{"compound": "tetragonal Cr2Ni9Zn", "space_group": "P4/mmm", "method": "r²SCAN", "average QTAIM atomic volume of Cr [Å^3]": 9.7, "average QTAIM atomic volume of Ni [Å^3]": 11.3, "average QTAIM atomic volume of Zn [Å^3]": 10.4}
{"compound": "C13H8Br2ClNO", "space_group": "P-1", "method": "r2SCAN+rVV10", "energy offset between the first and second valence bands [eV]": 0.01}
{"compound": "hexagonal As2Hf4PSb", "space_group": "P-6m2", "method": "r²SCAN", "bulk resistivity times mean free path along the axis where the product is largest [×10⁻¹⁶ Ω m²]": 64.4}
{"compound": "monoclinic AgCa2Sb2", "space_group": "C2/m", "method": "r2SCAN+rVV10", "L* (CIELAB colour)": 72, "CIELAB a* (+ red, − green)": 2, "b* value": 3, "C*ab": 4}